Calculated properties

## amorphous InGaZnO4, O atom (bonded to 1 In, 1 Ga and 1 Zn; 3.09 Å from the defect) at an O vacancy holding two H (charge +2; as one H on metal and a hydroxyl; the missing O was bonded to 2 In and 1 Zn; nearest metals In at 2.0 Å, In at 2.3 Å, Zn at 2.7 Å, Ga at 3.4 Å and Ga at 3.6 Å)
r²SCAN results
remark: such values missed their lab check; a learned potential made the glass; the structure isn't a minimum in HSE06
quadrupole coupling C_Q of ¹⁷O: 5.10 MHz
field-gradient asymmetry η: 0.52